First-principles data

At the r²SCAN+rVV10 with independent particles and HSE06's gap, where absorption reaches 1 per μm level, ZrIBr in P21/m (gap: HSE06, wavelength: 589, thickness: 500) (remark: by direct transitions alone, 0.15 eV above the indirect gap) shows an optical absorption edge taken at α = 1 μm⁻¹ of 0.81 eV. At the r²SCAN with independent particles and HSE06's gap, where absorption reaches 1 per μm level, MgZnSi2P4 in Pc (gap: HSE06, wavelength: 589, thickness: 500) shows an optical absorption edge taken at α = 1 μm⁻¹ of 2.86 eV. At the r²SCAN+rVV10 with independent particles and HSE06's gap, where absorption reaches 1 per μm level, Na2Pd4Pt3S8 in Immm (gap: HSE06, wavelength: 2000, thickness: 500) (remark: by direct transitions alone, 0.47 eV above the indirect gap) shows an optical absorption edge taken at α = 1 μm⁻¹ of 1.68 eV. At the PBE with independent particles and HSE06's gap, where absorption reaches 1 per μm level, Ra3Dy4O9 in R32 (gap: HSE06, wavelength: 589, thickness: 500) shows an optical absorption edge taken at α = 1 μm⁻¹ of 4.53 eV. At the r²SCAN+rVV10 with independent particles and HSE06's gap, where absorption reaches 1 per μm level, Cs2Rb2BiH in Cmc21 (gap: HSE06, wavelength: 589, thickness: 500) (remark: by direct transitions alone, 0.23 eV above the indirect gap) shows an optical absorption edge taken at α = 1 μm⁻¹ of 1.26 eV. According to r²SCAN+D4 with independent particles and HSE06's gap, where absorption reaches 1 per μm, Y2Cu2SeS3 in P-1 (gap: HSE06, wavelength: 589, thickness: 500) has an optical absorption edge taken at α = 1 μm⁻¹ of 2.02 eV. At the r²SCAN+D4 with independent particles and HSE06's gap, where absorption reaches 1 per μm level, Zn2GaSbN4 in Pmn21 (gap: HSE06, wavelength: 589, thickness: 500) shows an optical absorption edge taken at α = 1 μm⁻¹ of 1.90 eV. At the r²SCAN with independent particles and HSE06's gap, where absorption reaches 1 per μm level, K2Cr4O13 in C2 (gap: HSE06, wavelength: 589, thickness: 500) shows an optical absorption edge taken at α = 1 μm⁻¹ of 3.64 eV. At the r²SCAN+rVV10 with independent particles and HSE06's gap, where absorption reaches 1 per μm level, NbSiCl8 in C2/m (gap: HSE06, wavelength: 589, thickness: 500) shows an optical absorption edge taken at α = 1 μm⁻¹ of 3.43 eV. At the r²SCAN+rVV10 with independent particles and G0W0's gap, where absorption reaches 1 per μm level, Rb2Sn2O3 in I213 (gap: G0W0, wavelength: 450, thickness: 500) (remark: by direct transitions alone, 0.04 eV above the indirect gap) shows an optical absorption edge taken at α = 1 μm⁻¹ of 2.86 eV. At the r²SCAN+rVV10 with independent particles and HSE06's gap, where absorption reaches 1 per μm level, Rb2PdS6 in P42/m (gap: HSE06, wavelength: 589, thickness: 500) (remark: by direct transitions alone, 0.49 eV above the indirect gap) shows an optical absorption edge taken at α = 1 μm⁻¹ of 2.46 eV. According to r²SCAN+U with independent particles and r²SCAN+U's gap, where absorption reaches 1 per μm, MnFeO2 in C2/m (gap: own, wavelength: 589, thickness: 500) (remark: by direct transitions alone, 1.46 eV above the indirect gap) has an optical absorption edge taken at α = 1 μm⁻¹ of 3.10 eV. At the r²SCAN with independent particles and HSE06's gap, where absorption reaches 1 per μm level, EuB2O3F2 in P31m (gap: HSE06, wavelength: 589, thickness: 500) shows an optical absorption edge taken at α = 1 μm⁻¹ of 5.21 eV. According to r²SCAN+rVV10 with independent particles and HSE06's gap, where absorption reaches 1 per μm, RbAuCl3 in I4/mmm (gap: HSE06, wavelength: 589, thickness: 500) (remark: by direct transitions alone, 0.06 eV above the indirect gap) has an optical absorption edge taken at α = 1 μm⁻¹ of 0.77 eV. According to r²SCAN with independent particles and HSE06's gap, where absorption reaches 1 per μm, InAl4P5 in R3m (gap: HSE06, wavelength: 589, thickness: 500) (remark: by direct transitions alone, 1.32 eV above the indirect gap) has an optical absorption edge taken at α = 1 μm⁻¹ of 3.10 eV. At the r²SCAN with independent particles and HSE06's gap, where absorption reaches 1 per μm level, NaLiSi3O7 in C2221 (gap: HSE06, wavelength: 589, thickness: 500) (remark: by direct transitions alone, 0.82 eV above the indirect gap) shows an optical absorption edge taken at α = 1 μm⁻¹ of 7.11 eV. According to PBE with independent particles and HSE06's gap, where absorption reaches 1 per μm, Ba3Tm4O9 in R3 (gap: HSE06, wavelength: 589, thickness: 500) has an optical absorption edge taken at α = 1 μm⁻¹ of 5.30 eV. At the r²SCAN with independent particles and HSE06's gap, where absorption reaches 1 per μm level, K2PbNi2(CN)4 in Fmm2 (gap: HSE06, wavelength: 589, thickness: 500) (remark: by direct transitions alone, 0.24 eV above the indirect gap) shows an optical absorption edge taken at α = 1 μm⁻¹ of 0.92 eV. At the r²SCAN+rVV10 with independent particles and HSE06's gap, where absorption reaches 1 per μm level, KPd3Br7 in R3 (gap: HSE06, wavelength: 589, thickness: 500) (remark: by direct transitions alone, 0.10 eV above the indirect gap) shows an optical absorption edge taken at α = 1 μm⁻¹ of 2.15 eV. At the r²SCAN+U with independent particles and HSE06's gap, where absorption reaches 1 per μm level, FeVO3 in R-3 (gap: HSE06, wavelength: 589, thickness: 500) (remark: by direct transitions alone, 0.23 eV above the indirect gap) shows an optical absorption edge taken at α = 1 μm⁻¹ of 1.86 eV. At the r²SCAN with independent particles and HSE06's gap, where absorption reaches 1 per μm level, K2BiTaO6 in R-3m (gap: HSE06, wavelength: 589, thickness: 500) shows an optical absorption edge taken at α = 1 μm⁻¹ of 1.72 eV. According to r²SCAN+rVV10 with independent particles and HSE06's gap, where absorption reaches 1 per μm, K2CuAuBr6 in P21/c (gap: HSE06, wavelength: 1550, thickness: 500) (remark: by direct transitions alone, 0.06 eV above the indirect gap) has an optical absorption edge taken at α = 1 μm⁻¹ of 0.72 eV. At the r²SCAN with independent particles and HSE06's gap, where absorption reaches 1 per μm level, Sr2PI2 in C2/m (gap: HSE06, wavelength: 589, thickness: 500) (remark: by direct transitions alone, 0.04 eV above the indirect gap) shows an optical absorption edge taken at α = 1 μm⁻¹ of 1.78 eV. At the r²SCAN+rVV10 with independent particles and HSE06's gap, where absorption reaches 1 per μm level, Tl2AgAsS4 in I-42m (gap: HSE06, wavelength: 589, thickness: 500) shows an optical absorption edge taken at α = 1 μm⁻¹ of 1.96 eV.